First-principles data

Formula	Space group	System	Functional	Remark	Result	expt.
La4HfTi2O12	R-3	-	r2SCAN+rVV10	doubtful: it includes the strain energy of another functional's geometry	E_f -3.81 eV/atom	-
VPt8	I4/mmm	(110) surface, 11.7 Å film	HSEsol	-	computed Eg 0.00 eV	-
Sr2FeO3	Immm	(010) surface, 7.6 Å film	r2SCAN	-	maximum atom-resolved spin moment 3.410 Bohr magnetons	-
Y5ZrN6 (010)	No. 12	5.1 Å thick film	HSE06	doubtful: it includes the strain energy of another functional's geometry	specific surface energy 2.49 J/m^2	-
In4GaAlN3As3	No. 8	-	BLYP	-	DOS within ~0.4 eV of EF 0.175 states/eV per atom	-
ScCo4Al	No. 216	Cu on the Co site, 1-in-16 replacement	SOGGA11	-	DOS within ~0.4 eV of EF 1.242 states/eV per atom; spin polarization around the Fermi energy -33.15 %; maximum atom-resolved spin moment 0.781 Bohr magnetons	-
stannite Cu2CdGeTe4	-	Co on the Cu site, 1-in-8 replacement	TM	doubtful: the moment doesn't fit the electron count, so bands are partly filled on this k-mesh	computed gap between the highest occupied and lowest unoccupied levels 0.000 eV	-
Nb10Se3O	No. 38	-	rVV10	-	volume 18.9 Å³/atom	-
PtVMoSe6	No. 8	ultrathin sheet, 2-layer slab	r2SCAN+rVV10+SOC	-	cleavage energy Ecl 0.48 J/m^2	-
Zn3GaAlN4	No. 9	neutral missing N atom (site 1 of 4), 36-atom host supercell, chemical potentials taken from the elemental phases	SevenNet-l3i5+D3(BJ) (machine-learned potential)	-	defect formation energy 2.50 eV	-
BaAl	No. 166	Ga on the Al site, 1-in-14 replacement	HSE06	doubtful	computed largest eigenvalue gap in the neighborhood of the Fermi level 0.306 eV; computed gap between the highest occupied and lowest unoccupied levels 0.306 eV	-
CaPtP	No. 26	neutral missing P atom (site 2 of 2), 24-atom host supercell, chemical potentials taken from the elemental phases	PBEsol	doubtful	defect formation energy 3.07 eV	-
MnCoGa	I4mm	(110) surface, 8.3 Å film	r2SCAN	-	specific surface energy 1.55 J/m^2	-
YZrZn2	No. 123	-	r2SCAN	-	volume 20.3 Å³/atom	-
Cd3HgS4	P1	Bi substituting for S (site 8 of 8), 1 in 16	PBEsol	doubtful	total spin magnetic moment of the cell 0.333 Bohr magnetons; maximum atom-resolved spin moment 0.072 Bohr magnetons	-
Hf3Ir2Au3	No. 189	Pd on the Au site, 1-in-9 replacement	HSE06	doubtful: it includes the strain energy of another functional's geometry	substitution energy -0.49 eV	-
K5AuBi2	No. 166	Rb on the K site (next to 6 Bi and 8 K), 1-in-20 replacement	PET-OMat-S (machine-learned potential)	-	substitution energy 0.05 eV	-
MgSc3In2 (110)	No. 123	7.5 Å thick film	SCAN+rVV10	-	DOS within ~0.2 eV of EF 1.205 states/eV per atom	-
TaNbRu5Co	No. 123	-	BEEF-vdW	-	DOS within ~0.4 eV of EF 1.110 states/eV per atom	-
V2HfMoO8	Cmm2	(010) surface, 10.0 Å film	PBEsol	-	total magnetic moment per atom 0.28 μB per atom	-
Ca2Ru2O7	I41/amd	P substituting for O (next to 2 Ru), 1 in 28	r2SCAN	-	DOS within ~0.4 eV of EF 0.560 states/eV per atom	-
La2Sc2In2O	No. 139	neutral missing In atom, simulation box of 35 atoms	PBEsol	-	DOS within ~0.4 eV of EF 0.815 states/eV per atom	-
NiAuSn4	P21/c	-	SevenNet-l3i5 (machine-learned potential)	-	volume 23.1 Å³/atom	-
CdSn5Se6	No. 12	neutral Sn-on-Se antisite defect (site 2 of 2), 36-atom host supercell, chemical potentials taken from the elemental phases	MACE-MPA-0 (machine-learned potential)	-	defect formation energy 1.41 eV	-
ZrIrIn5	No. 123	neutral Zr-on-In antisite defect (12-fold site), simulation box of 28 atoms	r2SCAN	-	average nearest-neighbor outward relaxation at the defect site -0.044 Å; largest host-atom relaxation distance 0.119 Å	-
Ga2VPO8	No. 81	-	HSE06	-	effective mass of electrons 2.98 m0	-
Al3PAs2	No. 119	neutral H at an interstitial site, simulation box of 30 atoms	r2SCAN+D3(BJ)	doubtful: the run may have ended in a false, metastable or unconverged electronic or spin state	total spin magnetic moment of the cell 0.001 Bohr magnetons; maximum atom-resolved spin moment 0.000 Bohr magnetons	-
ordered Ga0.2Al0.8N	No. 8	-	HSE06	-	computed largest eigenvalue gap in the neighborhood of the Fermi level 4.490 eV; computed gap between the highest occupied and lowest unoccupied levels 4.490 eV	-
UPdIn	No. 189	-	PBEsol	-	DOS within ~0.2 eV of EF 2.310 states/eV per atom; spin polarization around the Fermi energy 77.10 %; maximum atom-resolved spin moment 2.039 Bohr magnetons	ordered moment 1.5 μB (ZrNiAl type, single crystal, for U, square-up +-++- structure below 8.5 K, neutron diffraction)
InSiS3	No. 162	ultrathin sheet, 2-layer slab	PET-MAD-S 1.6+D3(BJ) (machine-learned potential)	-	cleavage energy Ecl 0.33 J/m^2	-
U4ReOsAl6 (10-10)	No. 164	9.0 Å thick film	PBEsol	-	work function Φ 3.73 eV	-
Y2RhSn (010)	No. 11	3.9 Å thick film	r2SCAN	-	specific surface energy 1.16 J/m^2	-